Ge<sub>2</sub>SnC<sub>3</sub> (space group No. 156) by GGA-PBEsol → ΔE<sub>f</sub> 0.7 eV atom⁻¹
germanium(II) sulfide (space group No. 63) by SevenNet-0 (machine-learned potential) (remark: doubtful: it includes the strain energy of another functional's geometry) → ΔE<sub>f</sub> -0.2 eV atom⁻¹; vs lab value: GeS (Pnma): formation enthalpy -69 kJ/mol (298 K)
Mg<sub>2</sub>HfSiO<sub>6</sub> (space group No. 146) by DFT-LDA (remark: doubtful: it includes the strain energy of another functional's geometry) → ΔE<sub>f</sub> -3.2 eV atom⁻¹
ordered Hf<sub>0.75</sub>Zr<sub>0.25</sub>O<sub>2</sub> (space group No. 1) by r²SCAN → ΔE<sub>f</sub> -3.9 eV atom⁻¹